First-principles data

When K₃RbCd₄Cl₁₂ in Im3̄m is calculated with MACE-MPA-0 (machine-learned potential) (remark: doubtful: the cell and its end members may not have kept one structure), the ΔH_mix relative to RbCdCl₃ (Pm3̄m) and KCdCl₃ (Pm3̄m) is -0.203 meV atom⁻¹.